First-principles data

## SiHCl3 adsorbed on 4H-SiC(0001), with one H on each top Si atom, coverage 1.02 per nm², intact
r2SCAN+rVV10 results
energy cost of deforming the surface to its adsorbed geometry: 0.00 eV
E(adsorbate in adsorbed geometry) − E(relaxed free adsorbate): 0.00 eV
adsorbate-slab interaction energy, excluding deformation energies: -0.27 eV
non-local van der Waals contribution to the adsorption energy: -0.23 eV
change in zero-point vibrational energy on adsorption: 0.01 eV
ω<sub>max</sub> of the adsorbate (harmonic): 2296 cm-1

## SiMe4 adsorbed on bare Cu(100), molecular adsorption, coverage 0.99 nm⁻²
r2SCAN+rVV10 results
energy cost of deforming the surface to its adsorbed geometry: 0.00 eV
E(adsorbate in adsorbed geometry) − E(relaxed free adsorbate): 0.01 eV
adsorbate-slab interaction energy, excluding deformation energies: -0.51 eV
non-local van der Waals contribution to the adsorption energy: -0.34 eV